Simulation summary

−1% strained Si-terminated 3C-SiC(111) surface functionalized with ⅔ CN and ⅓ As / PBEsol / surface grafting energy 0.537 eV per site
⅓ F + ⅓ H + ⅓ NC on diamond (111) / PBEsol / surface grafting energy 0.747 eV per site
⅓ Cl + ⅓ F + ⅓ H on diamond (111) / our DFT code (LDA) / surface grafting energy 0.763 eV per site / ionisation potential Ip 6.25 eV / electron affinity (E_vac − EC) 2.12 eV
strained Ge(111) (+3%) functionalized with ⅔ monolayer of F and ⅓ monolayer of As / VASP (PBE) / surface grafting energy -0.199 eV per site
silicon face of cubic SiC(111) functionalized with an equimolar monolayer of arsenic, CCH and hydrogen and strained by −3% / PBEsol / surface grafting energy 0.369 eV per site
⅔ N + ⅓ Br on Si(111) at −2% strain / our DFT code (LDA) / surface grafting energy 1.18 eV per site / ionisation potential Ip 5.34 eV / electron affinity (E_vac − EC) 5.08 eV
Si(111) terminated with 2/3 H and 1/3 SH under +2.5% strain / PBEsol / surface grafting energy -0.143 eV per site
Br on the Si face of 3C-SiC(111) at −1.4% strain / PBEsol / surface grafting energy 0.312 eV per site
SH/SiH₃-functionalized Si(111) surface (coverages of ⅔ and ⅓, respectively) / PBEsol / surface grafting energy -0.298 eV per site
1:1:1 Br/Cl/NC-terminated Si(111) surface / PBEsol / surface grafting energy -0.540 eV per site
mixed I/NC-functionalized 3C-SiC(111) (Si face, I:NC = 2:1) / VASP (PBE) / surface grafting energy 0.847 eV per site
⅔ H + ⅓ CH3 on the C face of 3C-SiC(111) at −1% strain / PBEsol / surface grafting energy 0.296 eV per site
Si(111) with mixed Br/CH₃/P termination (1/3 ML each) under −2% strain / PBEsol / surface grafting energy -0.231 eV per site
⅓ H + ⅓ I + ⅓ OLi on the Si face of 3C-SiC(111) at −0.5% strain / PBEsol / surface grafting energy -0.826 eV per site
(111)-oriented silicon with a mixed monolayer (⅓ Cl, ⅔ SiH₃) under an applied strain of −2% / PBEsol / surface grafting energy -0.181 eV per site
C-terminated 3C-SiC(111) with 1/3 ML each of CCH, H and N / VASP (PBE) / surface grafting energy -0.350 eV per site / ionisation potential Ip 5.00 eV / electron affinity (E_vac − EC) 3.65 eV
diamond (111) terminated with 2/3 H and 1/3 CH₃ under −1% strain / PBEsol / surface grafting energy 0.368 eV per site
Si-terminated 3C-SiC(111) surface functionalized with ⅔ CN and ⅓ Sb / VASP (PBE) / surface grafting energy 0.467 eV per site / ionisation potential Ip 9.06 eV / electron affinity (E_vac − EC) 7.71 eV
⅔ H + ⅓ OH on diamond (111) at −3% strain / PBEsol / surface grafting energy 0.313 eV per site
⅔ CF3 + ⅓ As on Ge(111) / PBEsol / surface grafting energy 0.471 eV per site